## H adatom on Ir(211) precovered with 7.3 CO per nm², 1.09 nm² cell
optB88-vdW//rev-vdW-DF2 results
remark: the same calculation in rev-vdW-DF2 missed its lab check on clean surfaces; the layer rearranges into a lower form than its reference
formation energy referenced to gas-phase H<sub>2</sub>: -0.44 eV
weakening of adsorption relative to the clean surface (positive if weaker): 0.28 eV

## C<sub>2</sub>H<sub>5</sub> on C<sub>6</sub>H<sub>6</sub>/Mo(110) at a precoverage of 1.7 C<sub>6</sub>H<sub>6</sub>/nm², 1.75 nm² cell
RPBE//rev-vdW-DF2 results
remark: the same calculation in rev-vdW-DF2 missed its lab check on clean surfaces
E<sub>f</sub> (vs. CH<sub>4</sub>(g), H<sub>2</sub>(g)): 1.69 eV